r2SCAN predicts that HfZrNiSi2 (C2/m) has a mean Bader effective charge Q_B of Hf of 1.39 e, a mean Bader effective charge Q_B of Zr of 1.52 e, a mean Bader effective charge Q_B of Ni of -0.89 e and a mean Bader effective charge Q_B of Si of -1.01 e.
HSE06 gives Cs2BaPa2O7 (I4/mmm) a theoretical lowest direct bandgap of 4.89 eV, a theoretical E_g^SOC of 4.47 eV and a theoretical minimum direct band gap with spin-orbit coupling of 4.47 eV.